Relaxed structures from a DFT study of Be on Al's site at the As core of the 30° Shockley partial in AlAs (F-43m)

They can include metastable forms and reference structures, such as a clean host or a free molecule. Learned potentials proposed many of the starting structures, and made any amorphous part.

The defect in the dipole's cell (Al287As288Be, charge -1), relaxed in r2SCAN:
576
Lattice="21.4726 -19.6914 0.9582 20.3661 19.6914 -0.876 0 0 16.0645" pbc="T T T"
As 12.512 9.415 -0.377
Al 14.848 10.226 -0.254
Al 28.769 10.24 -0.313
As 17.213 6.137 -0.206
As 24.184 6.129 -0.177
Al 19.536 6.948 -0.174
Al 26.496 6.945 -0.232
As 19.513 9.407 -0.187
As 26.465 9.402 -0.235
Al 21.833 10.222 -0.182
As 14.877 12.691 -0.228
Al 17.21 13.508 -0.153
Al 24.152 13.5 -0.176
Al 17.27 3.679 -0.138
Al 24.252 3.671 -0.12
As 21.837 12.681 -0.146
As 17.278 15.969 -0.063
As 24.179 15.958 -0.099
Al 15.174 0.399 0.049
Al 22.057 0.396 0.027
Al 19.613 16.805 -0.04
Al 26.905 -2.864 0.222
Al 13.005 -2.856 0.292
As 12.921 -0.403 0.252
As 29.342 -6.954 0.383
As 31.692 -3.599 0.37
Al 10.745 -6.292 0.469
Al 31.671 -6.084 0.474
As 10.785 -3.887 0.479
As 8.404 -7.011 0.594
Al 6.114 -2.897 0.713
Al 34.047 -2.82 0.827
As 6.174 -0.429 0.861
Al 3.936 0.439 0.963
As 41.285 -0.423 1.066
Al 38.985 0.41 1.131
As 34.212 -0.377 1.228
As 4.245 2.885 1.208
Al 6.612 3.674 1.276
As 6.661 6.141 1.375
Al 34.545 3.748 1.478
As 34.584 6.198 1.513
As 32.236 3.018 1.635
Al 9.011 6.927 1.554
Al 11.347 10.263 1.608
As 11.442 2.668 1.671
As 13.697 6.114 1.706
Al 29.953 7.008 1.657
As 29.938 9.453 1.676
As 9.726 -0.552 1.779
Al 13.706 3.637 1.778
Al 27.721 3.68 1.827
As 20.705 6.131 1.841
As 27.661 6.141 1.769
Al 16.024 6.94 1.788
Al 23.022 6.946 1.831
As 16.018 9.405 1.765
As 22.994 9.404 1.821
Al 18.346 10.223 1.819
Al 25.309 10.221 1.781
As 25.306 12.678 1.814
As 30.078 -0.431 1.916
As 18.451 2.859 1.89
As 25.417 2.856 1.892
Al 20.767 3.672 1.902
As 18.365 12.685 1.856
Al 20.689 13.507 1.873
Al 23.066 16.803 1.936
As 23.249 -0.423 2.036
Be 11.756 0.39 2.023
Al 25.556 0.399 2.002
As 20.745 15.968 1.96
As 16.29 -0.412 2.101
Al 18.588 0.405 2.053
As 18.763 -16.818 2.21
Al 21.079 -15.989 2.171
As 21.145 -13.528 2.249
As 21.075 -3.693 2.18
Al 16.422 -2.865 2.209
Al 23.391 -2.878 2.182
Al 16.526 -12.689 2.31
Al 23.47 -12.711 2.257
As 16.529 -10.234 2.333
As 23.492 -10.249 2.284
Al 18.843 -9.42 2.287
Al 25.82 -9.435 2.326
As 18.819 -6.964 2.269
As 25.811 -6.973 2.297
Al 21.135 -6.149 2.251
As 14.127 -3.698 2.308
As 28.096 -3.691 2.271
Al 30.42 -2.832 2.306
Al 32.212 0.665 2.303
Al 28.14 -6.15 2.367
Al 14.176 -6.15 2.351
Al 9.581 -2.95 2.392
As 30.497 -10.282 2.468
Al 11.893 -9.447 2.466
As 11.879 -7.002 2.498
As 32.84 -6.946 2.513
Al 7.249 -6.191 2.612
Al 35.184 -6.159 2.728
As 7.274 -3.742 2.667
Al 7.582 0.395 2.723
As 35.241 -3.698 2.816
Al 37.596 -2.886 2.911
As 2.85 -0.424 2.975
Al 0.56 0.418 3.034
As 37.821 -0.431 3.116
Al 35.519 0.372 3.217
As 7.832 2.818 3.267
As 35.666 2.855 3.447
Al 33.431 6.997 3.542
Al 10.221 3.558 3.565
As 10.187 6.057 3.585
As 12.513 9.413 3.639
Al 31.142 3.822 3.676
As 31.101 6.256 3.662
Al 12.509 6.932 3.686
Al 28.779 10.249 3.699
As 14.931 2.849 3.821
As 28.886 2.857 3.824
As 17.206 6.127 3.809
As 24.189 6.133 3.837
Al 19.531 6.943 3.842
Al 26.5 6.957 3.781
As 19.514 9.405 3.828
As 26.471 9.414 3.779
Al 14.846 10.23 3.761
Al 21.835 10.224 3.833
As 14.869 12.698 3.79
Al 24.167 13.51 3.837
As 21.944 2.855 3.918
Al 17.256 3.665 3.878
Al 24.251 3.674 3.892
As 21.849 12.687 3.868
Al 17.203 13.509 3.866
As 24.226 15.975 3.913
As 26.686 -0.424 4.044
Al 22.084 0.4 4.033
Al 28.991 0.379 3.962
As 17.261 15.97 3.962
Al 19.593 16.803 3.979
As 12.658 -0.393 4.054
As 19.786 -0.42 4.051
Al 15.004 0.392 4.054
As 22.228 -16.812 4.173
Al 17.602 -15.995 4.233
Al 24.561 -15.987 4.181
As 17.6 -3.695 4.212
As 24.572 -3.699 4.213
Al 19.904 -2.875 4.179
Al 26.894 -2.871 4.246
As 17.669 -13.53 4.302
As 24.631 -13.525 4.267
Al 19.984 -12.707 4.265
Al 26.968 -12.714 4.33
As 20 -10.245 4.293
As 26.998 -10.246 4.347
Al 22.322 -9.429 4.288
As 15.35 -6.972 4.341
As 22.304 -6.969 4.267
Al 24.629 -6.156 4.291
Al 17.657 -6.148 4.279
Al 12.943 -2.819 4.286
As 13.068 -10.253 4.442
Al 15.373 -9.424 4.353
As 29.346 -6.95 4.399
As 31.706 -3.589 4.381
Al 29.334 -9.428 4.451
Al 10.689 -6.135 4.487
Al 31.676 -6.079 4.487
As 10.645 -3.653 4.495
As 8.396 -6.992 4.607
Al 6.185 -2.892 4.716
Al 34.085 -2.85 4.83
As 6.455 -0.428 4.802
Al 4.115 0.41 4.939
Al 32.283 0.667 4.891
As 41.218 -0.424 5.095
Al 38.922 0.412 5.167
As 4.276 2.868 5.214
As 34.423 -0.443 5.262
Al 6.629 3.668 5.266
As 6.668 6.136 5.378
Al 34.569 3.753 5.48
As 34.593 6.202 5.532
Al 9.014 6.923 5.555
Al 11.347 10.264 5.622
As 11.396 2.784 5.7
As 32.28 2.998 5.655
As 13.692 6.117 5.725
Al 29.948 7.017 5.687
As 29.935 9.46 5.696
Al 13.734 3.645 5.799
Al 27.711 3.684 5.816
As 27.657 6.145 5.782
Al 16.025 6.94 5.802
Al 23.022 6.943 5.845
As 16.018 9.405 5.778
As 22.991 9.4 5.837
Al 18.347 10.222 5.833
Al 25.306 10.213 5.798
As 25.295 12.667 5.835
As 18.455 2.858 5.901
As 25.409 2.857 5.905
Al 20.771 3.671 5.915
As 20.705 6.129 5.855
As 18.368 12.684 5.868
Al 20.692 13.508 5.883
Al 23.071 16.809 5.935
As 16.298 -0.419 6.031
As 30.276 -0.364 5.96
Al 18.597 0.403 6.028
Al 25.523 0.399 6.033
As 20.75 15.969 5.965
As 23.226 -0.427 6.064
As 18.748 -16.816 6.228
Al 21.068 -15.987 6.189
As 21.071 -3.694 6.202
Al 16.425 -2.871 6.205
Al 23.387 -2.88 6.202
Al 11.68 0.367 6.2
As 21.141 -13.526 6.266
Al 16.532 -12.686 6.326
Al 23.465 -12.703 6.273
As 23.493 -10.241 6.3
Al 18.844 -9.42 6.306
Al 25.823 -9.427 6.344
As 18.818 -6.964 6.291
As 25.819 -6.963 6.313
Al 14.179 -6.156 6.345
Al 21.134 -6.15 6.27
As 14.127 -3.701 6.268
As 28.122 -3.669 6.283
Al 30.451 -2.795 6.318
As 16.531 -10.231 6.355
Al 11.893 -9.451 6.448
As 11.88 -7.006 6.441
Al 28.151 -6.135 6.382
As 30.499 -10.285 6.48
As 32.837 -6.946 6.53
Al 7.237 -6.215 6.639
Al 9.542 -3.009 6.625
As 7.234 -3.771 6.721
Al 35.18 -6.158 6.754
As 35.228 -3.696 6.858
Al 37.581 -2.879 6.939
As 2.88 -0.415 6.916
Al 0.581 0.418 7.001
Al 7.378 0.431 6.952
As 9.555 -0.604 7.243
As 37.771 -0.42 7.176
Al 35.47 0.433 7.306
As 7.786 2.854 7.304
As 35.665 2.892 7.476
Al 10.176 3.6 7.631
As 10.175 6.084 7.609
Al 33.425 7.005 7.556
Al 31.121 3.759 7.667
As 31.11 6.21 7.668
Al 12.508 6.939 7.707
As 12.513 9.418 7.655
Al 28.769 10.237 7.718
As 14.961 2.856 7.84
As 28.852 2.882 7.829
As 17.214 6.139 7.825
Al 26.496 6.944 7.8
As 19.513 9.407 7.845
As 26.464 9.401 7.797
Al 14.85 10.228 7.777
Al 21.833 10.221 7.849
As 14.878 12.693 7.804
Al 29.025 0.431 7.912
As 21.94 2.853 7.937
Al 17.278 3.681 7.891
Al 24.251 3.671 7.911
As 24.184 6.129 7.855
Al 19.538 6.948 7.857
As 21.836 12.681 7.886
Al 17.211 13.509 7.879
Al 24.15 13.498 7.855
As 24.174 15.957 7.932
As 26.723 -0.414 8.031
As 17.278 15.969 7.969
Al 19.612 16.805 7.991
As 12.983 -0.458 8.139
As 19.745 -0.417 8.072
Al 15.23 0.409 8.061
Al 22.055 0.396 8.056
As 22.234 -16.813 8.179
Al 24.568 -15.989 8.184
As 17.582 -3.689 8.228
As 24.581 -3.693 8.227
Al 19.892 -2.872 8.195
Al 17.609 -15.988 8.257
As 17.671 -13.524 8.322
As 24.634 -13.527 8.274
Al 19.986 -12.705 8.283
Al 26.972 -12.723 8.339
As 20.004 -10.244 8.31
Al 22.325 -9.427 8.306
As 22.309 -6.967 8.284
Al 24.634 -6.152 8.306
Al 17.646 -6.146 8.295
Al 13.018 -2.918 8.305
Al 26.905 -2.864 8.255
As 26.998 -10.254 8.361
Al 15.361 -9.418 8.37
As 15.332 -6.961 8.358
As 29.342 -6.955 8.415
As 31.692 -3.599 8.402
As 13.047 -10.231 8.459
Al 29.334 -9.434 8.465
Al 10.745 -6.304 8.496
Al 31.671 -6.084 8.505
As 10.779 -3.894 8.5
As 8.402 -7.014 8.624
Al 6.108 -2.901 8.741
Al 34.047 -2.82 8.859
As 6.158 -0.429 8.881
Al 3.919 0.441 8.989
As 41.285 -0.423 9.097
Al 38.985 0.409 9.163
As 4.242 2.885 9.24
As 34.212 -0.377 9.26
Al 6.607 3.681 9.306
As 6.658 6.144 9.407
Al 34.544 3.748 9.511
As 34.584 6.198 9.546
Al 9.005 6.93 9.587
Al 11.348 10.264 9.641
As 11.44 2.817 9.7
As 32.236 3.018 9.667
As 13.705 6.137 9.739
Al 29.953 7.007 9.69
As 29.937 9.453 9.708
As 9.603 -0.614 9.779
Al 13.763 3.674 9.815
As 27.661 6.141 9.801
Al 16.036 6.951 9.82
As 16.021 9.413 9.798
Al 25.307 10.217 9.814
As 25.301 12.674 9.846
As 30.078 -0.432 9.949
As 18.453 2.859 9.922
As 25.416 2.856 9.924
Al 20.77 3.673 9.934
Al 27.721 3.679 9.859
As 20.705 6.131 9.873
Al 23.022 6.945 9.863
As 22.992 9.403 9.854
Al 18.349 10.227 9.851
As 18.366 12.688 9.889
Al 20.689 13.508 9.905
Al 25.554 0.399 10.034
As 20.743 15.969 9.992
Al 23.064 16.803 9.969
As 16.297 -0.415 10.13
As 23.246 -0.423 10.068
Al 11.794 0.401 10.084
Al 18.598 0.405 10.084
As 18.763 -16.818 10.242
Al 21.079 -15.989 10.203
As 21.074 -3.692 10.212
Al 16.432 -2.871 10.241
Al 23.391 -2.877 10.214
As 21.146 -13.528 10.281
Al 16.526 -12.687 10.342
Al 23.47 -12.711 10.289
As 23.492 -10.249 10.316
Al 18.843 -9.42 10.32
As 18.818 -6.963 10.301
As 25.811 -6.973 10.329
Al 21.135 -6.149 10.283
As 14.134 -3.703 10.34
As 28.096 -3.692 10.303
Al 30.42 -2.833 10.338
Al 32.212 0.665 10.336
As 16.528 -10.231 10.366
Al 25.821 -9.435 10.359
Al 14.179 -6.16 10.383
Al 28.14 -6.151 10.399
Al 9.57 -3.012 10.429
As 30.497 -10.28 10.501
Al 11.893 -9.448 10.498
As 11.878 -7.001 10.53
As 32.84 -6.946 10.546
Al 7.243 -6.204 10.645
As 7.258 -3.754 10.7
Al 35.184 -6.159 10.76
As 35.242 -3.698 10.849
Al 7.509 0.412 10.769
Al 37.596 -2.886 10.943
As 2.849 -0.424 11.008
As 37.822 -0.431 11.149
Al 0.558 0.418 11.067
Al 35.519 0.372 11.249
As 7.826 2.823 11.301
As 35.666 2.855 11.479
As 10.184 6.071 11.625
Al 33.431 6.997 11.575
Al 10.201 3.583 11.654
Al 31.142 3.822 11.708
As 31.101 6.256 11.695
Al 12.512 6.936 11.728
As 12.513 9.415 11.673
Al 28.779 10.247 11.732
As 17.209 6.131 11.844
Al 26.501 6.956 11.813
As 26.471 9.413 11.812
Al 14.847 10.232 11.795
As 14.869 12.699 11.823
As 14.94 2.855 11.864
As 28.886 2.857 11.856
Al 17.269 3.67 11.914
Al 24.251 3.674 11.925
As 24.189 6.133 11.869
Al 19.534 6.945 11.876
As 19.515 9.406 11.861
Al 21.836 10.225 11.866
As 21.848 12.687 11.901
Al 17.203 13.51 11.899
Al 24.167 13.509 11.871
As 24.223 15.974 11.946
Al 28.99 0.379 11.994
As 21.944 2.855 11.951
As 17.261 15.971 11.995
Al 19.593 16.803 12.012
As 19.783 -0.419 12.089
As 26.685 -0.424 12.076
Al 15.075 0.404 12.111
Al 22.082 0.399 12.067
As 22.227 -16.812 12.206
Al 24.56 -15.986 12.215
As 17.601 -3.695 12.247
As 24.572 -3.698 12.245
Al 19.906 -2.874 12.212
As 12.741 -0.423 12.234
Al 17.602 -15.995 12.265
As 17.668 -13.529 12.334
As 24.631 -13.525 12.3
Al 19.984 -12.707 12.297
As 20 -10.245 12.325
Al 22.321 -9.429 12.32
As 22.304 -6.969 12.3
Al 24.629 -6.156 12.323
Al 17.657 -6.15 12.312
Al 12.957 -2.874 12.338
Al 26.894 -2.871 12.278
Al 26.967 -12.713 12.365
As 26.998 -10.246 12.38
Al 15.372 -9.422 12.388
As 15.348 -6.968 12.38
As 29.346 -6.951 12.432
As 31.707 -3.589 12.414
As 13.068 -10.252 12.475
Al 29.335 -9.429 12.487
Al 10.69 -6.139 12.523
Al 31.676 -6.079 12.52
As 10.644 -3.652 12.537
As 8.396 -6.992 12.641
Al 6.182 -2.897 12.757
Al 34.085 -2.85 12.863
As 6.446 -0.433 12.852
Al 32.283 0.667 12.923
Al 4.108 0.41 12.978
As 41.22 -0.424 13.13
Al 38.923 0.412 13.2
As 4.275 2.869 13.248
As 34.424 -0.443 13.294
Al 6.628 3.668 13.315
As 6.668 6.136 13.412
Al 34.568 3.753 13.512
As 34.593 6.202 13.564
Al 9.014 6.922 13.605
As 11.396 2.782 13.75
As 32.28 2.998 13.688
Al 29.948 7.017 13.72
As 29.935 9.461 13.729
Al 11.347 10.264 13.658
Al 13.734 3.646 13.849
Al 27.711 3.684 13.848
As 13.692 6.117 13.762
As 27.657 6.145 13.815
Al 16.025 6.94 13.838
As 16.018 9.405 13.812
Al 25.306 10.214 13.831
As 18.457 2.859 13.938
As 25.409 2.857 13.938
Al 20.772 3.672 13.95
As 20.706 6.13 13.889
Al 23.023 6.943 13.878
As 22.991 9.401 13.87
Al 18.347 10.222 13.866
As 18.368 12.684 13.901
As 25.296 12.668 13.868
Al 20.692 13.508 13.917
As 30.276 -0.364 13.991
As 20.751 15.969 13.997
Al 23.072 16.809 13.971
As 16.303 -0.42 14.098
As 23.226 -0.426 14.097
Al 18.601 0.404 14.074
Al 25.523 0.399 14.065
Al 21.068 -15.987 14.222
As 21.071 -3.694 14.235
Al 16.426 -2.872 14.242
Al 23.387 -2.88 14.234
As 18.748 -16.816 14.26
As 21.141 -13.526 14.298
Al 23.465 -12.703 14.307
As 23.492 -10.241 14.332
Al 18.844 -9.419 14.339
As 18.818 -6.963 14.324
As 25.819 -6.963 14.345
Al 21.134 -6.15 14.303
As 14.128 -3.697 14.332
As 28.122 -3.669 14.315
Al 16.532 -12.686 14.358
As 16.531 -10.231 14.388
Al 25.823 -9.427 14.377
Al 14.179 -6.152 14.389
Al 28.151 -6.135 14.414
Al 30.451 -2.795 14.35
Al 11.677 0.382 14.353
As 30.499 -10.286 14.516
Al 11.893 -9.449 14.482
As 11.88 -7.004 14.478
As 32.837 -6.946 14.563
Al 7.239 -6.213 14.674
Al 9.544 -2.995 14.679
Al 35.18 -6.158 14.787
As 7.238 -3.77 14.755
As 35.228 -3.696 14.891
Al 37.581 -2.879 14.972
As 2.883 -0.416 14.957
Al 0.584 0.418 15.037
Al 7.39 0.435 15.001
As 37.772 -0.42 15.208
As 9.555 -0.601 15.311
Al 35.47 0.433 15.338
As 7.799 2.857 15.34
As 35.665 2.892 15.508
As 10.178 6.067 15.647
Al 33.425 7.005 15.588
Al 10.206 3.573 15.726
Al 31.121 3.759 15.699
As 31.11 6.21 15.701
Al 12.504 6.935 15.747
Al 29.025 0.432 15.944
As 14.958 2.853 15.879
As 28.853 2.882 15.862
As 21.941 2.853 15.97
As 19.749 -0.417 16.111
As 26.723 -0.414 16.063
As 22.234 -16.813 16.212
Al 24.568 -15.989 16.219
Al 19.891 -2.872 16.229
Al 17.609 -15.988 16.289
As 24.634 -13.528 16.307
Al 19.986 -12.705 16.316
As 20.004 -10.244 16.342
Al 22.325 -9.427 16.338
As 22.31 -6.967 16.316
Al 24.634 -6.151 16.338
Al 17.645 -6.144 16.329
As 17.582 -3.688 16.265
As 24.581 -3.693 16.259
As 17.671 -13.525 16.354
Al 26.973 -12.725 16.375
As 26.998 -10.254 16.394
Al 15.361 -9.418 16.403
As 15.333 -6.963 16.396
As 13.047 -10.231 16.491
Al 29.333 -9.433 16.5
